AuLi3 intermetallic (space group Pm-3m) / HSE / D(E) averaged from about 0.2 eV below to about 0.2 eV above EF: 0.283 states/eV per atom
Al3BP3N (space group Pmm2) / HSE03+SOC / electron effective mass: 0.61 m_0